formula  space group  theory  result
gadolinium silver telluride (GdAgTe2)  #113  r2SCAN+rVV10  Ag–Te nearest-neighbor distance 2.90 angstrom; Gd–Te nearest-neighbor distance 3.03 angstrom
VNi6Pt intermetallic  #187  DFT (r2SCAN)  nearest-neighbour spacing d(Ni–Ni) 2.47 angstrom; V–Ni nearest-neighbor distance 2.52 angstrom; Ni–Pt nearest-neighbor distance 2.53 angstrom